DFT results

formula, space group, case, theory, net unpaired spin on all iron atoms combined [electrons], net unpaired spin on all oxygen atoms combined [electrons], net unpaired spin on all zirconium atoms combined [electrons]
monoclinic ZrO2, P21/c, "Fe on Zr's site, charge -2, spin 2, about C1 symmetry", PBEsol on HSE06 geometries, 3.62, 0.36, 0.03